Simulation summary

rutile (titanium(IV) oxide), gallium-on-titanium substitution, biaxial ε_∥ = +1.2% on (001), doping level 1/8 by PET-OMAD-S+D3(BJ) (machine-learned potential) -> substitution energy 5.31 eV
BiSbSe₂I₂ (Pmn2₁, no. 31), tellurium-on-selenium substitution (next to 1 Bi and 2 Sb), 1/8 substitution by r2SCAN meta-GGA (remark: doubtful: it includes the strain energy of another functional's geometry) -> substitution energy 0.33 eV
disilver sulfide (Cmcm, no. 63), bromine-on-sulfur substitution, biaxial ε_∥ = -2.4% on (001), doping level 1/8 by PBE+D3(BJ) (remark: doubtful: it includes the strain energy of another functional's geometry) -> substitution energy 1.14 eV
antiperovskite PbCa₃O, nitrogen-on-oxygen substitution, 1/7 substitution by r2SCAN meta-GGA -> substitution energy 3.77 eV
BaCaTi2O6 (Amm2), F substituting for O (3-fold site), 1 in 18 by DFT (PBE) (remark: doubtful: it includes the strain energy of another functional's geometry) -> substitution energy -0.34 eV
TaAlCSi (R3m, no. 160), germanium-on-silicon substitution, 1/7 substitution by SevenNet-l3i5 (machine-learned potential) (remark: doubtful: it relaxed to a cell whose proportions differ from the given one's by over 8%) -> substitution energy 0.14 eV
WZrLi₂O₆ (R3, no. 146), niobium-on-tungsten substitution, 1/4 substitution by BLYP (remark: doubtful: it includes the strain energy of another functional's geometry) -> substitution energy 0.60 eV
Zn₂CdSe₃ (P3m1, no. 156), chlorine-on-selenium substitution (next to 3 Cd and 1 Zn), 1/12 substitution by DFT (PBE) (remark: doubtful: it includes the strain energy of another functional's geometry) -> substitution energy 0.43 eV
H₄CoO₂Cl₂ (C2/m, no. 12), nickel-on-cobalt substitution, 1/4 substitution by r2SCAN meta-GGA -> substitution energy 0.00 eV
AgLi₃ (P6₃/mmc, no. 194), magnesium-on-lithium substitution, 1/18 substitution by optB88-vdW (remark: doubtful: it includes the strain energy of another functional's geometry) -> substitution energy -0.16 eV
HfSiC2 (P3m1), As substituting for C (next to 1 Si), 1 in 16 by DFT (PBE) -> substitution energy 2.92 eV
chalcopyrite copper aluminium ditelluride, magnesium-on-aluminum substitution, 1/8 substitution by DFT (PBEsol) -> substitution energy -0.25 eV